First-principles data

Formula & Space group & System & Method & Remark & Result \\
\hline
MgCdZn8Te10 & P1 & neutral Te vacancy (site 7 of 10), 40-atom cell, from the pure elements & MACE-MPA-0+D3(BJ) (machine-learned potential) & - & formation energy 3.17 eV \\
LuBiO$_{2}$ & R$\bar{3}$m, No. 166 & - & MACE-MPA-0 (machine-learned potential) & - & elastic constant C44 19.76 GPa; Poisson's ratio (Hill average) 0.345; longitudinal speed of sound in a polycrystal 4.307 km/s; transverse speed of sound in a polycrystal 2.097 km/s; elastic Debye temperature 269.8 K \\
AuSnAs & P3m1, No. 156 & (11$\bar{2}$0) surface, 7.8 Å film & HSE & - & density of states within about 0.2 eV of the Fermi level 0.338 states/eV per atom \\
V$_{2}$MoCr & Fm$\bar{3}$m, No. 225 & (110) surface, 10.5 Å film & r²SCAN & - & surface energy 2.97 J/m² \\
NbTi$_{2}$SiC$_{4}$ & P3m1, No. 156 & (11$\bar{2}$0) surface, 4.9 Å film & GGA-PBEsol & - & density of states within about 0.2 eV of the Fermi level 0.219 states/eV per atom \\
V$_{2}$WMo$_{2}$ & R$\bar{3}$m, No. 166 & (10$\bar{1}$1) surface, 3.6 Å film & PET-OMAD-S (machine-learned potential) & - & surface energy 3.15 J/m² \\
CaCuAl & Pnma & (100) surface, 10.5 Å film & GGA-PBEsol & - & calculated band gap 0.00 eV \\
TaPt$_{2}$Ni & Pmmn, No. 59 & - & PET-OMat-S (machine-learned potential) & - & shear modulus (Hill average) 98.05 GPa; Young's modulus (Hill average) 259.8 GPa; Poisson's ratio (Hill average) 0.325; longitudinal speed of sound in a polycrystal 4.616 km/s; transverse speed of sound in a polycrystal 2.352 km/s; elastic Debye temperature 319.9 K \\
Hf$_{3}$ZrS$_{5}$Te$_{3}$ & Pm, No. 6 & Vac$_{\mathrm{S}}^{0}$ (site 2 of 5), 24-atom cell, from the pure elements & BEEF-vdW & doubtful: it includes the strain energy of another functional's geometry & formation energy 3.90 eV \\
RuPtNi$_{3}$Al$_{5}$ & P4mm, No. 99 & - & GGA-PBEsol & without LO-TO splitting & highest zone-center phonon frequency 386 cm⁻¹ \\
YAuAgIn & F-43m & - & PET-OMAD-S (machine-learned potential) & - & bulk modulus 91 GPa \\
Zn$_{3}$In & Cmcm, No. 63 & (001) surface, 8.4 Å film & HSE12 & doubtful: it includes the strain energy of another functional's geometry & surface energy 0.58 J/m² \\